Simulation summary

alpha-MoSi2 [I4/mmm] ((110) top surface, current in that plane and perpendicular to [1-11], single crystal with fully diffuse surfaces) was studied in r²SCAN + a Boltzmann size-effect model (remark: not checked against measurements; its bulk resistivity comes from a calculation that missed its lab check), where its resistivity of a 5 nm wide square wire at 295 K equals 169 μΩ-cm, its resistivity of a 10 nm wide square wire at 295 K equals 91.9 μΩ-cm and its resistivity of a 20 nm wide square wire at 295 K equals 53.1 μΩ-cm.

Within r²SCAN+SOC + a Boltzmann size-effect model, B2 PdCu (averaged over orientations, single crystal with fully diffuse surfaces) (remark: not checked against measurements; its bulk resistivity comes from a calculation that missed its lab check) is found to have a resistivity of a 5 nm wide square wire at 295 K of 24.5 μΩ-cm, a resistivity of a 10 nm wide square wire at 295 K of 14.4 μΩ-cm, a resistivity of a 20 nm wide square wire at 295 K of 9.19 μΩ-cm and a resistivity of a 50 nm wide square wire at 295 K of 5.94 μΩ-cm.

B19 MoIr [Pmma] ((101) top surface, current along [010], single crystal with fully diffuse surfaces) was studied in r²SCAN + a Boltzmann size-effect model (remark: not checked against measurements; its bulk resistivity comes from a calculation that missed its lab check; the phonons aren't converged), where its resistivity of a 5 nm wide square wire at 295 K equals 21.5 μΩ-cm, its resistivity of a 10 nm wide square wire at 295 K equals 16.9 μΩ-cm and its resistivity of a 20 nm wide square wire at 295 K equals 14.2 μΩ-cm.

Within r²SCAN + a Boltzmann size-effect model, orthorhombic Ti$_3$B$_4$ [No. 71] ((001) top surface, current along [100], single crystal with fully diffuse surfaces) (remark: not checked against measurements; its bulk resistivity comes from a calculation that missed its lab check) is found to have a resistivity of a 5 nm wide square wire at 295 K of 19.5 μΩ-cm, a resistivity of a 10 nm wide square wire at 295 K of 14.0 μΩ-cm and a resistivity of a 20 nm wide square wire at 295 K of 11.0 μΩ-cm.

Heusler Cu$_2$ZrAl (averaged over orientations, single crystal with fully diffuse surfaces) was studied in r²SCAN+SOC + a Boltzmann size-effect model (remark: not checked against measurements; its bulk resistivity comes from a calculation that missed its lab check), where its resistivity of a 5 nm wide square wire at 295 K equals 41.3 μΩ-cm, its resistivity of a 10 nm wide square wire at 295 K equals 28.6 μΩ-cm, its resistivity of a 20 nm wide square wire at 295 K equals 22.4 μΩ-cm and its resistivity of a 50 nm wide square wire at 295 K equals 19.0 μΩ-cm.

Within PBEsol + a Boltzmann size-effect model, HfRuP [P-62m] ((0001) top surface, current in that plane and perpendicular to [11-20], single crystal with fully diffuse surfaces) (remark: not checked against measurements; its bulk resistivity comes from a calculation that missed its lab check; the lattice has imaginary phonons at 295 K in one or more functionals; the mean free path is too short for Boltzmann transport to be reliable) is found to have a resistivity of a 5 nm wide square wire at 295 K of 502 μΩ-cm, a resistivity of a 10 nm wide square wire at 295 K of 462 μΩ-cm and a resistivity of a 20 nm wide square wire at 295 K of 442 μΩ-cm.

face-centered cubic lithium (averaged over orientations, single crystal with fully diffuse surfaces) was studied in PBEsol + a Boltzmann size-effect model (remark: not checked against measurements), where its resistivity of a 5 nm wide square wire at 295 K equals 29.0 μΩ-cm, its resistivity of a 10 nm wide square wire at 295 K equals 19.2 μΩ-cm, its resistivity of a 20 nm wide square wire at 295 K equals 14.3 μΩ-cm and its resistivity of a 50 nm wide square wire at 295 K equals 11.4 μΩ-cm.

LuGa3 [Pm-3m] (averaged over orientations, single crystal with fully diffuse surfaces) was studied in PBEsol + a Boltzmann size-effect model (remark: not checked against measurements; its bulk resistivity comes from a calculation that missed its lab check), where its resistivity of a 5 nm wide square wire at 295 K equals 29.7 μΩ-cm, its resistivity of a 10 nm wide square wire at 295 K equals 20.5 μΩ-cm, its resistivity of a 20 nm wide square wire at 295 K equals 15.9 μΩ-cm and its resistivity of a 50 nm wide square wire at 295 K equals 13.2 μΩ-cm.

Within RPBE + a Boltzmann size-effect model, NiAs-type NiBi [P63/mmc] (averaged over orientations, single crystal with fully diffuse surfaces) (remark: not checked against measurements; its bulk resistivity comes from a calculation that missed its lab check) is found to have a resistivity of a 5 nm wide square wire at 295 K of 30.4 μΩ-cm, a resistivity of a 10 nm wide square wire at 295 K of 20.8 μΩ-cm, a resistivity of a 20 nm wide square wire at 295 K of 15.9 μΩ-cm and a resistivity of a 50 nm wide square wire at 295 K of 13.1 μΩ-cm.

orthorhombic Mg$_2$Cu [No. 70] ((100) top surface, current along [010], single crystal with fully diffuse surfaces, with a the shortest axis and c the longest) was studied in r²SCAN + a Boltzmann size-effect model (remark: not checked against measurements; its bulk resistivity comes from a calculation that missed its lab check), where its resistivity of a 5 nm wide square wire at 295 K equals 37.5 μΩ-cm, its resistivity of a 10 nm wide square wire at 295 K equals 22.0 μΩ-cm and its resistivity of a 20 nm wide square wire at 295 K equals 14.1 μΩ-cm.

C49 titanium disilicide ((111) top surface, current in that plane and perpendicular to [10-1], single crystal with fully diffuse surfaces) was studied in r²SCAN + a Boltzmann size-effect model (remark: not checked against measurements; its bulk resistivity comes from a calculation that missed its lab check), where its resistivity of a 5 nm wide square wire at 295 K equals 133 μΩ-cm, its resistivity of a 10 nm wide square wire at 295 K equals 84.8 μΩ-cm and its resistivity of a 20 nm wide square wire at 295 K equals 60.1 μΩ-cm.

MnP-type palladium monosilicide ((100) top surface, current in that plane and perpendicular to [010], single crystal with fully diffuse surfaces) was studied in r²SCAN + a Boltzmann size-effect model (remark: not checked against measurements; its bulk resistivity comes from a calculation that missed its lab check), where its resistivity of a 5 nm wide square wire at 295 K equals 35.8 μΩ-cm, its resistivity of a 10 nm wide square wire at 295 K equals 26.9 μΩ-cm and its resistivity of a 20 nm wide square wire at 295 K equals 21.9 μΩ-cm.